Simulation summary

Crystal, System, Method, Remark, Result
clean MgO(100), "Al atom (bonded to 3 C, and to O of the surface) of intact adsorbed AlEt3, adsorbed at a surface density of 0.71 × 10¹⁴ per cm²", r2SCAN+rVV10, -, shortest Al-C bond distance 2.00 Å; maximum bond distance r_max(Al–C) 2.03 Å; r(Al_ads–O_surf) 1.87 Å; perpendicular height above the outermost heavy atom of the adsorbate-free substrate 2.1 Å
amorphous HfO₂ with a surface fluorine density of 6.7 nm⁻², "Al atom (bonded to 2 C and Cl, and to O of the surface) of intact adsorbed AlMe2Cl, adsorbed at a surface density of 0.84 × 10¹⁴ per cm²", r2SCAN+rVV10, "one small patch, and a learned potential made the glass; the surface is metastable, as it has a lower form", shortest Al-C bond distance 1.93 Å; maximum bond distance r_max(Al–C) 1.97 Å; aluminum–chlorine bond length 2.28 Å; r(Al_ads–O_surf) 1.88 Å; perpendicular height above the outermost heavy atom of the adsorbate-free substrate -1.2 Å